{"compound": "Ca2BiH", "space_group": "P4/nmm", "method": "r2SCAN", "m*_DOS (electrons) [m0]": 0.81, "CB effective density of states at 300 K [per cm³]": 1.8e+19, "energy distance from the lowest conduction band to the next [eV]": 0.00, "effective hole mass [m0]": 0.38, "mdh* [m0]": 0.59, "effective density of states for holes at T = 300 K [per cm³]": 1.1e+19}
{"compound": "orthorhombic K₄BaBr₆", "space_group": "Cmcm", "method": "r²SCAN+rVV10", "m*_DOS (electrons) [m0]": 0.63, "CB effective density of states at 300 K [per cm³]": 1.3e+19, "energy distance from the lowest conduction band to the next [eV]": 0.00, "effective hole mass [m0]": 2.7, "mdh* [m0]": 3.2, "effective density of states for holes at T = 300 K [per cm³]": 1.5e+20}